Ta solute at the coincidence interface between Ru(0001) and Ti(0001), Γ = 1/1.01 atoms/nm², 16:13 interface supercell, twisted by 13.9°, Ti lattice strained 2.2% and 2.2% | r²SCAN (remark: this method missed its lab check; an idealized interface, with no sites tried inside the Ti; the conductor would break within itself first) | Rice-Wang change in the work of separation per solute atom (negative if embrittling) (solute on the Ru fracture surface) -0.32 eV | change in the work of separation per area (solute on the Ru fracture surface) -0.05 J/m²
zinc-blende GaAs, vacancy–hydrogen defect pair (Va_{As}–H_{i}), defect charge -1, electron spin 1/2, point symmetry ~C1 | DD-PBE0 on HSE06 geometries (remark: this charge is never the stable one) | net spin on all the As atoms 0.38 electrons | net spin on all the Ga atoms 0.56 electrons | net spin on all the H atoms 0.06 electrons
third transition state in the aqueous cleavage of the Si-N bond of Si(NH2)3-NHSi(NH2)3 (a cluster model of silicon nitride) by F⁻, 3 further explicit waters, etchant at 1 mol/L, associative path; at this point: Si-N breaks | B3LYP-D4/C-PCM | Si-N distance (bond to the leaving group) 2.793 Å | magnitude of the imaginary frequency 74 cm-1
gaseous TeCl(OMe)⁻, doublet, anion of: chloro(methoxo)tellurium | ωB97X-D3(BJ) | Te-Cl distance 2.677 Å | Te-O distance 2.065 Å | Cl-Te-O angle 178 degrees
splitting of surface-bound C2H2 into 2 surface-bound CH fragments on iridium(111) with a pre-existing silicon coverage of 16.5 atoms per nm², periodic surface cell of 1.03 square nanometres | r²SCAN+rVV10//rev-vdW-DF2 (remark: the same calculation in rev-vdW-DF2 missed its lab check on clean surfaces' barriers; the surface itself rearranges; the layer rearranges into a lower form than its reference; the layer has a lower arrangement that the search missed; the layer is metastable) | reverse activation barrier from the separately adsorbed products 3.30 eV
Mo monomer on Al(111) | r²SCAN+rVV10 (remark: functionals disagree on its spin) | energy change on exchange with a surface atom -2.746 eV
amorphous HfO2 with an unpassivated surface, reaction Hf(OCH3)2* + CH3OH(g) → Hf(OCH3)3* + H* (on O) at a top Hf atom (originally bonded to 5 O), in-plane supercell area: 1.19 nm2 | ωB97M-V//r²SCAN+rVV10 (remark: not checked against measurements; a state may be metastable; one patch of a glass that a learned potential made) | reaction energy of the ligand's uptake -1.01 eV
amorphous oxide with a metal composition of In:Ga:Zn = 1:2:1, O atom (bonded to 3 Ga at 1.81 to 2.09 Å), sample 2, generated by quenching, no defect introduced | r²SCAN (remark: such values missed their lab check; a learned potential made the glass; the sign means little, as η is near 1) | quadrupole coupling C_Q of ¹⁷O 4.74 MHz | field-gradient asymmetry η 0.98
an extra Mg atom in amorphous In2O3, charge +2, Fermi level at mid-gap, mean over cells' lowest sites | r²SCAN (remark: not checked against measurements; a learned potential made the glass) | solution energy (against bulk Mg) -5.26 eV | solution energy (against a free Mg atom) -6.97 eV
low-density a-InGaZnO4 (ρ = 4.75 g/cm³), O atom (bonded to 2 In and 1 Zn; 3.53 Å from the defect) at interstitial H (charge -1; as a hydroxyl; nearest metals Ga at 2.5 Å, Zn at 2.5 Å, Ga at 2.9 Å, Zn at 2.9 Å and Zn at 3.2 Å) | LAK on r²SCAN geometries (remark: such values missed their lab check; a learned potential made the glass; metals trap two of the electrons, and in HSE06 such forms are almost never as stable as charge +1; includes a lasting rearrangement of the glass) | quadrupole coupling C_Q of ¹⁷O 4.79 MHz
α-quartz SiO2 (space group P3221), Br on O's site, net spin 0 μB at charge +1 and 1 μB at charge 0 | DD-r²SCAN | mass-weighted displacement ΔQ between the charge states (+1/0) 5.15 amu^½ Å | largest displacement of an atom between the charge states (+1/0) 0.87 Å
Mo native oxide, modeled as a-MoO3 with 4.1 OH/nm², reaction O-H* + Mo(cht)(CO)3 → O-Mo(CO)3(cht·H)* (Mo(cht)(CO)3 = tricarbonyl(cycloheptatriene)molybdenum), 1.46 nm² periodic slab model | rev-vdW-DF2//r²SCAN+rVV10 (remark: not checked against measurements; one patch of a glass that a learned potential made) | reaction energy (from the separated reactants to the adsorbed products, with the surface annealed) -1.02 eV
WSi2 (space group I4/mmm), Mo migration by the vacancy mechanism, on W's site, paired with a vacancy of W | optB86b-vdW on r²SCAN geometries (remark: not checked against measurements; may not be converged with the cell's size; a structure wasn't relaxed in its final electronic state) | solute-vacancy binding energy (positive if they attract) 0.02 eV
gas-phase dissociative ionization e⁻ + HfCl(OEt) → HfCl + OEt⁺ (rearranged) + 2 e⁻ | PBE0-D3(BJ)//ωB97X-D3(BJ) (remark: not checked against measurements; the spin-orbit correction may lower a closed shell slightly too much) | thermochemical threshold energy at 0 K 11.56 eV
surface reaction CH2CO_ads → CHCO_ads + H_ads on single-crystal Ru(10-11) | harmonic transition-state theory on RPBE//rev-vdW-DF2 | log10 of the forward rate constant in s⁻¹ (200 °C) 8.3 | log10 of the forward rate constant in s⁻¹ (300 °C) 9.1 | log10 of the forward rate constant in s⁻¹ (400 °C) 9.8 | log10 of the backward rate constant in s⁻¹ (300 °C, per site at unit coverages) 6.4 | log10 of the reaction probability per collision from the gas (300 °C) 0.0
TiN(111), with a full layer of NH in the places of the next N, Cl atom (in Cl3Ti; bonded to Ti; accepting an H bond from N; Cl-Ti 2.43 Å) of the adsorbed product of the step N-H* + TiCl4 → N-TiCl3* + HCl, coverage 1.08 per nm² | r²SCAN ΔSCF on r²SCAN+rVV10 geometries (remark: its lab check passed, but had no case like this; an idealized termination; the product may have lower forms) | core-level Cl 2p3/2 binding energy (from the Fermi level, calibrated to one measured line) 197.53 eV